* As1 F6 Li1 (Fm-3m, no. 225): r²SCAN density 3.08 g/cm³, cohesive energy 3.79 eV/atom
* manganosite (MnO): r2SCAN+U density 5.38 g/cm³, energy above competing phases -104 meV/atom [measured: density = 5.44 g/cm³ (manganosite)]
* B1 Li1 Rh3 (Pm-3m, no. 221): r²SCAN density 8.22 g/cm³, energy above competing phases 235 meV/atom, cohesive energy 4.95 eV/atom, states at Fermi level 0.88 per eV per atom
* Be1 N6 W3 (R3m, no. 160): r²SCAN density 11.51 g/cm³, energy above competing phases 106 meV/atom, cohesive energy 6.19 eV/atom
* Gd1 Pt6 Si3 (P63/m, no. 176): r²SCAN density 14.29 g/cm³, energy above competing phases 57 meV/atom, cohesive energy 6.11 eV/atom, states at Fermi level 0.52 per eV per atom
* NaPd6Pb (Fm-3m): GGA-PBE density 10.73 g/cm³, energy above competing phases 46 meV/atom, cohesive energy 3.45 eV/atom, states at Fermi level 0.98 per eV per atom
* O6 Ru1 V2 (P21/c, no. 14): r²SCAN density 5.53 g/cm³, energy above competing phases -7 meV/atom, cohesive energy 5.79 eV/atom, states at Fermi level 0.21 per eV per atom
* Cl6 Cs2 K1 Rh1 (Fm-3m, no. 225): GGA-PBE density 3.27 g/cm³, energy above competing phases -30 meV/atom, cohesive energy 3.17 eV/atom
* Cu1 Li5 O8 (Amm2, no. 38): GGA-PBE density 2.90 g/cm³, energy above competing phases 50 meV/atom, cohesive energy 3.71 eV/atom, states at Fermi level 0.20 per eV per atom
* MnHfF8 (C2/c): r2SCAN+rVV10 density 5.46 g/cm³, energy above competing phases 41 meV/atom, cohesive energy 5.04 eV/atom
* LaRh2As2 (P4/nmm), no spin: r²SCAN density 8.83 g/cm³, cohesive energy 5.17 eV/atom, states at Fermi level 0.62 per eV per atom
* C2 V1 W1 (P-6m2, no. 187): r²SCAN density 11.02 g/cm³, energy above competing phases 30 meV/atom, cohesive energy 7.33 eV/atom, states at Fermi level 0.22 per eV per atom
* rocksaline MgMoN2: r²SCAN density 6.26 g/cm³, energy above competing phases 89 meV/atom, cohesive energy 5.21 eV/atom
* CoOsIr2 (P-3m1): GGA-PBEsol density 19.84 g/cm³, states at Fermi level 1.06 per eV per atom
* Ag1 Cl1 Hg1 S1 (Pbam, no. 55): r2SCAN+D3 density 6.47 g/cm³, energy above competing phases -21 meV/atom
* Ga2 K4 Sb3 Zn3 (P-6m2, no. 187): r2SCAN+rVV10 density 3.92 g/cm³, energy above competing phases 44 meV/atom, cohesive energy 2.33 eV/atom, states at Fermi level 0.20 per eV per atom
* N1 Nb2 S1 (P63/mmc, no. 194): r2SCAN+rVV10 density 7.05 g/cm³, cohesive energy 6.44 eV/atom, states at Fermi level 0.60 per eV per atom
* B2 S4 Zn1 (I-4, no. 82): GGA-PBE density 3.20 g/cm³, energy above competing phases 50 meV/atom, cohesive energy 4.18 eV/atom
* Cs2KSb (Cmcm): GGA-PBE density 3.15 g/cm³, energy above competing phases 75 meV/atom, cohesive energy 1.56 eV/atom, states at Fermi level 0.05 per eV per atom
* Cd1 F2 Mn1 O1 (I212121, no. 24): r²SCAN density 5.59 g/cm³, energy above competing phases 85 meV/atom, cohesive energy 3.98 eV/atom
* NaNiSe2 (R-3m): r2SCAN+rVV10 density 5.17 g/cm³, energy above competing phases 40 meV/atom, cohesive energy 3.52 eV/atom, states at Fermi level 0.35 per eV per atom
* Cs2 Se3 Sn1 (Cmcm, no. 63): r2SCAN+rVV10 density 4.61 g/cm³, energy above competing phases 49 meV/atom, cohesive energy 3.25 eV/atom
* NbWNi2B2 (Pmc21): GGA-PBE density 10.71 g/cm³, energy above competing phases 9 meV/atom, cohesive energy 6.72 eV/atom, states at Fermi level 0.52 per eV per atom
* Cu1 Ga1 O6 Pr2 (P21/c, no. 14): HSE density 7.32 g/cm³
* tetragonal double perovskite Sr2CdWO6 (I4/m, no. 87): r²SCAN density 6.91 g/cm³, energy above competing phases 17 meV/atom, cohesive energy 5.58 eV/atom
* Au1 Cl6 Y1 (C2, no. 5): r²SCAN density 3.36 g/cm³, energy above competing phases 62 meV/atom, cohesive energy 3.38 eV/atom
* Ca5 Sb3 (I4/mcm, no. 140): GGA-PBE density 3.73 g/cm³, energy above competing phases 51 meV/atom, cohesive energy 3.15 eV/atom, states at Fermi level 0.07 per eV per atom
* H5 Mg2 Rh1 (I4mm, no. 107): r2SCAN+rVV10 density 3.66 g/cm³, energy above competing phases 13 meV/atom, cohesive energy 3.02 eV/atom
* Fe1 Sc1 Si1 (Pnma, no. 62): GGA-PBE density 4.86 g/cm³, energy above competing phases 8 meV/atom, cohesive energy 5.21 eV/atom, states at Fermi level 1.17 per eV per atom
* F9 Mn2 Rb3 (C2, no. 5): r2SCAN+U density 4.11 g/cm³, energy above competing phases 36 meV/atom
* Co3 Fe1 Ga1 Se6 (P63, no. 173): r²SCAN density 5.11 g/cm³, cohesive energy 3.72 eV/atom
* Mn3 Na1 O4 (Pm-3m, no. 221): r²SCAN density 5.09 g/cm³, energy above competing phases 125 meV/atom, cohesive energy 4.63 eV/atom, states at Fermi level 0.23 per eV per atom